{"compound": "CdSe", "space_group": "P3121", "method": "HISS", "remark": "doubtful", "computed energy band gap [eV]": 1.28, "measured": "CdSe (P63mc): band gap = 1.8 eV (0 K)"}
{"compound": "InAl3Sb2As2", "space_group": "Cm", "system": "+1.6% biaxial strain in the (010) plane, other dimensions held", "method": "PET-MAD-S 1.6+D3(BJ) (machine-learned potential)", "strain energy per atom [meV atom⁻¹]": 5.874, "average in-plane stress (σ_xx + σ_yy)/2 (tensile > 0) [GPa]": 2.111}